PBEsol at r²SCAN's lattice predicts that a C–Ti defect pair (CSi–TiSi) in β-silicon nitride (defect charge -2, C1 point symmetry) (remark: the ground state's spin is unsure; the defect has a further local mode, which wasn't calculated; further local modes may be missing) has a d$_{min}$(C–N) at the defect of 1.411 Å.

r²SCAN+rVV10 predicts that a C atom (in C10H29N4Ta; bonded to N and 3 C) of reacted Ta(NtBu)(NMe2)3 (turned into C10H29N4Ta (with H2 from the slab, on O)) on α-cristobalite SiO2(101) with 4.9 single silanols per nm² (coverage 0.61 per nm²) (remark: other products may be lower) has a carbon–nitrogen bond length of 1.45 Å, a d_C-C of 1.53 Å and a height above the topmost non-hydrogen atom of the adsorbate-free surface of 3.1 Å.